DFT results

gas-phase dissociative electron attachment e⁻ + MoCl5(OMe2) → MoCl4(OMe2) + Cl⁻ / B2GP-PLYP-D3(BJ)//ωB97X-D3(BJ) (remark: not checked against measurements) / E_th (thermochemical, 0 K) -1.56 eV
As-terminated In₀.₅Ga₀.₅As(001) capped with Al₂O₃, As atom (bonded to 1 Al at 2.44 Å, 1 As at 2.49 Å, 1 Ga at 2.59 Å and 1 In at 2.70 Å; 4.8 Å from the defect's centre; 1.1 Å into the In0.5Ga0.5As from the interface) at a regular As-As bond with added H (charge +1; 1.4 Å into the In0.5Ga0.5As from the interface) in a stack / PBEsol ΔSCF on HSE06 geometries (remark: atoms' shifts narrowly missed their lab check; one small model of the interface; the alloy is an ordered stand-in) / As 3d binding energy shift with respect to the same atom without the defect 0.95 eV / initial-state term of ΔE_B(As 3d) relative to the same atom in the defect-free model 0.91 eV / core-hole screening contribution to the As 3d shift with respect to the same atom in the absence of the defect 0.04 eV
zinc-blende indium arsenide, C_In center, q = +1, defect density 1×10²⁰ cm⁻³, RTA at 300 K, without phonon-carrier scattering / r2SCAN + T-matrix and Boltzmann transport (remark: this method missed its lab check on dopants that give free carriers; the defect's scattering is probably a little low; the host's gap nearly or wholly closes in this functional) / phonon frequency f_50 at 50% of the accumulated κ_ph 0.93 THz / phonon mean free path at 50% cumulative thermal conductivity 430 nm
tungsten carbide in #187, O randomly substituted for C, 2.9 defects per 100 lattice sites, i.e. 6% of the C sublattice / PBEsol / shortest O–O distance 4.05 Å / shortest O–C distance 2.81 Å / shortest O–W distance 2.20 Å / shortest C–C distance 2.82 Å / shortest C–W distance 2.15 Å / shortest W–W distance 2.79 Å
tetragonal magnesium fluoride, N_F center / HSE06 / nearest-neighbor N-F distance (charge state +3) 1.33 Å / N off-site displacement, q = +3 1.64 Å / nearest-neighbor N-F distance (charge state +2) 1.46 Å / N off-site displacement, q = +2 1.58 Å / nearest-neighbor N-F distance (charge state +1) 1.49 Å / N off-site displacement, q = +1 0.72 Å
amorphous In-Zn oxide (In:Zn = 2:1), Zn atom (bonded to 5 O at 1.99 to 2.22 Å), defect-free, quenched sample 1 / r2SCAN with semicore states (remark: such values missed their lab check; a learned potential made the glass) / C_Q (e²qQ/h) of ⁶⁷Zn 10.5 MHz
HfO2 on GaN(0001), Ga atom (bonded to 4 N at 1.93 to 2.02 Å; 1.6 Å into the GaN from the interface at the N face (000-1) of GaN) in a stack / r2SCAN ΔSCF on HSE06 geometries (remark: atoms' shifts narrowly missed their lab check; one small model of the interface) / E_B − ⟨E_B⟩ for Ga 2p (average taken inside the GaN) -0.06 eV
a-SiO₂ slab with 4.1 surface OH per nm², reaction O-H* + MoCp2H2 → O-MoH(C5H5)2* + H2 (MoCp2H2 = bis(cyclopentadienyl)dihydridomolybdenum) at a full inhibitor layer of bis(dimethylamino)dimethylsilane (bound by SiMe2(NMe2)2 + H* → SiC4H12N* + C2H7N; 2.1 per nm²), less one molecule per cell,, 1.45 nm² surface unit cell, gas-phase pressure of 10 Pa / transition-state theory on HSE06-D3(BJ)//r2SCAN+rVV10 (remark: not checked against measurements; one patch of a glass that a learned potential made; the reference layer relaxed to a lower form; the slab has a lower form; with estimated vibrations) / Arrhenius activation energy for desorption of the gaseous product at 250 °C 0.00 eV / base-10 logarithm of the product desorption rate constant in s⁻¹ at 250 °C 12.3
H/Si₀.₅Ge₀.₅(100)-(2×1) with two H per dimer, one on each atom, reacted 1,3-dimethylimidazol-2-ylidene (turned into C5H9N2 (with H from the slab, with no bond to the surface)), adsorption density 0.82 nm⁻² / r2SCAN on r2SCAN+rVV10 geometries (remark: one random arrangement of the alloy; other products may be lower) / ΔE_vac (adsorbate-covered minus adsorbate-free surface) -1.06 eV
gas-phase negative ion formation via e⁻ + BHF → BF + H⁻ / B2GP-PLYP-D3(BJ)//ωB97X-D3(BJ) (remark: not checked against measurements) / E_th (thermochemical, 0 K) 1.61 eV
isolated Mo adatom at an In-alloyed close-packed step edge on Mo(110) (In in alternate edge sites) / transition-state theory on r2SCAN+rVV10 (remark: this method missed its lab check on barriers; the adatom is metastable, as it's lower once it enters or rearranges the surface; the slab's magnetism may be an artefact; the added element's arrangement is assumed) / rate constant k(25 °C) per path for descent of the step by hopping 9.5e-22 s⁻¹ / rate constant k(100 °C) per path for descent of the step by hopping 6.5e-15 s⁻¹ / rate constant k(250 °C) per path for descent of the step by hopping 4e-07 s⁻¹ / rate constant k(400 °C) per path for descent of the step by hopping 0.0084 s⁻¹
Si adatom on Si/Ti-terminated C54 TiSi2(100), ideal cut, with a the shortest axis and c the longest / r2SCAN + transition-state theory with r2SCAN vibrations (remark: this method missed its lab check on pure metals' adatoms; a lower path may exist; this ideal face wouldn't be stable in equilibrium; the path runs obliquely to this direction) / log₁₀(D_⊥ / cm² s⁻¹) of the defect at 300 °C, perpendicular to [01̄1] -12.9
IrF₂ + Cl channel of gas-phase IrF₂Cl dissociation / PBE0-D3(BJ)//ωB97X-D3(BJ) (remark: not checked against measurements) / bond dissociation energy (BDE) at 0 K 2.61 eV
gallium antimonide-I, Ge_Sb center, defect charge -1, concentration 1e20 cm⁻³, carrier-phonon scattering not included / HSE06 (partly with r2SCAN force constants) + T-matrix and Boltzmann transport (remark: the same calculation in r2SCAN missed its lab check on dopants that give free carriers; the defect's scattering is probably a little low) / lattice thermal conductivity at 300 K with defect scattering from force-constant changes only 38.3 W m-1 K-1
the first intermediate in the aqueous cleavage of the Si-N bond of Si(NH2)2F-NHSiH3 (a cluster model of silicon nitride) by water (helped by H3PO4), 3 further explicit waters, etchant at 1 mol/L, associative path; at this point: adduct / ωB97M-V/SMD//B3LYP-D4 / Wiberg bond index (WBI) for the Si-N bond to the departing group 0.77 / IAO atomic charge at the Si centre 1.81 e / leaving-nitrogen IAO charge -1.17 e / Si-O Wiberg bond order (new bond) 0.50
oxygen vacancy (V_O) close to the interface between amorphous HfO₂ and amorphous In₃GaZn₂O₈, 6.3 Å into the amorphous In3GaZn2O8 from interface 2, total charge +1, reaction: H in the O vacancy → the vacancy + H on a nearby anion / r2SCAN + transition-state theory with a kT/h prefactor (remark: one path at one site in one model; not checked against measurements) / decadic logarithm of the forward rate constant in 1/s, corrected for zero-point energy, at 125 °C -3.0 / decadic logarithm of the forward rate constant in 1/s, corrected for zero-point energy, at 400 °C 3.7
CdI2-type hafnium disulfide, Ru_Hf center, chemical potentials referenced to the elemental phases / r2SCAN+rVV10 with HSE06 band edges (remark: not checked against measurements) / midgap formation energy 5.01 eV / most stable charge state with the Fermi level at midgap -1 e
Hf₀.₅Zr₀.₅O₂ in space group Pca2₁ (No. 29), (001) film under +2% biaxial strain, one quasirandom Hf₁₆Zr₁₆O₆₄ supercell, lowest of the unconstrained polarization-reversal paths found, 32 f.u. reversed / LDA (remark: not checked against measurements; the path passes a structure below both polar states; its saddle is one of uniform reversal) / ferroelectric switching energy barrier 27.0 meV per formula unit
single Rh adatom at an A-type step on Rh(111) with Mn in every other edge site / r2SCAN+rVV10 (remark: the adatom is metastable, as it's lower once it enters or rearranges the surface; the added element's arrangement is assumed) / E(step foot) − E(terrace) -1.142 eV
AlH₂ + CuCl → AlH₂Cl + Cu reaction with all species adsorbed on Al-terminated θ-CuAl₂(001) / harmonic transition-state theory on RPBE//rev-vdW-DF2 (remark: the surface itself rearranges; the saddle is only one stage's, and another may be higher; DFT didn't follow the whole path) / log10 of the reverse rate constant in s⁻¹ at 300 °C, per site at unit coverages 11.2
A15 Nb3Al in Pm-3n / HSE06 (remark: not checked against measurements; the lattice has imaginary phonons at 295 K in one or more functionals; this method has a lower state, which isn't used) / Sharvin conductance per unit area through the (001) plane 0.932 ×10¹⁵ S/m² / Sharvin conductance per unit area through the (110) plane 1.01 ×10¹⁵ S/m² / Sharvin conductance per unit area through the (111) plane 1.03 ×10¹⁵ S/m² / orientation-averaged ballistic conductance per unit area 0.998 ×10¹⁵ S/m²
gas-phase reaction SiCl(CH3)3 + Si(NH2)4 → Si(CH3)3(NHSi(NH2)3) + HCl, second reactant: a molecular model of an amino group; surface modeled: silicon nitride / r2SCAN-D4//ωB97X-D3(BJ) (remark: not checked against measurements) / relative enthalpy ΔH of the singlet TS in step 1 of 2 at 298 K (separated reactants as zero) 73.4 kJ mol⁻¹
platinum in #225, freestanding [100]-oriented nanowire, 0.86 nm in diameter,, 15 atoms/cell / RPBE on rescaled PBEsol geometries / density of states at the Fermi level 1.79 states/(eV atom)
hexafluorobutadiene adsorbed on bare monoclinic HfO2(-111), coverage 0.76 per nm², intact / r2SCAN+rVV10 (remark: at best metastable, as a reacted form is lower in r2SCAN+rVV10) / closest bonding distance of adsorbate F to surface Hf 2.40 Å / closest bonding distance of adsorbate C to surface Hf 2.39 Å / closest bonding distance of adsorbate C to surface O 1.34 Å / maximum change in C–C bond length upon adsorption 0.184 Å / largest-magnitude change in C-F bond length on adsorption (signed) 0.149 Å